First-principles data

orthorhombic HfRhSi (#62); r2SCAN+SOC; average volume per atom 15.6 Å³/atom
monoclinic CrFeSb4 (#10), (1 1 0)-oriented surface, 11.1 Å thick film; GGA-PBEsol; density of states within about 0.2 eV of the Fermi energy 0.701 states/eV per atom; spin polarisation near the Fermi level -34.41 %; maximum local spin moment 2.865 μ_B